Computed values

[PBEsol+D3(BJ)] Hg5Se2Te3 (No. 119), (100) surface plane, 9.0 Å thick film: ionization potential = 5.04 eV
[HSE06] AgInSe2 (R3m), (11-20) surface, 4.3 Å film (remark: doubtful: this k-mesh is coarse for a metal): ionization potential = 6.45 eV
[HSE06] Ruddlesden-Popper Rb3Cd2Cl7, (100) surface plane, 7.8 Å thick film: ionization potential = 6.85 eV
[r2SCAN] B2CS (I-42d), (110) surface, 10.2 Å film: ionization potential = 5.35 eV
[r2SCAN] MgZnSe2 (No. 31), (100) surface plane, 4.1 Å thick film: ionization potential = 6.39 eV
[HSE06] CaFeGe2O6 (No. 15), (001) surface plane, 10.4 Å thick film (remark: doubtful: this k-mesh is coarse for a metal): ionization potential = 4.88 eV
[r2SCAN] Al2GeTe (No. 122), (110) surface plane, 10.5 Å thick film: ionization potential = 5.03 eV
[PBEsol] CsTlF2 (C2/m), (001) surface, 16.2 Å film: ionization potential = 5.55 eV
[HSE06+D3] Bi3Sb3S4Te5 (No. 1), free-standing 2D crystal, number of layers: 1 (remark: doubtful): ionization potential = 5.47 eV
[r2SCAN] Tl2ZnF4 (No. 139), (001) surface plane, 20.7 Å thick film: ionization potential = 6.20 eV
[HSE06] ScCuSe2 (No. 156), (11-20) surface plane, 15.5 Å thick film: ionization potential = 5.41 eV
[rVV10] Pt4S3Se3Te2 (No. 8), free-standing 2D crystal, number of layers: 1 (remark: doubtful): ionization potential = 5.55 eV
[PBEsol] Cs2Tl3Cl5 (No. 12), (100) surface plane, 13.3 Å thick film: ionization potential = 5.11 eV
[BEEF-vdW] InAlTe2 (No. 160), (11-20) surface plane, 8.1 Å thick film: ionization potential = 5.14 eV
[r2SCAN] FrRbMnF6 (F-43m), (110) surface, 9.4 Å film: ionization potential = 7.71 eV
[HISS+SOC] BiNO4 (No. 39), free-standing 2D crystal, 2 ML: ionization potential = 9.89 eV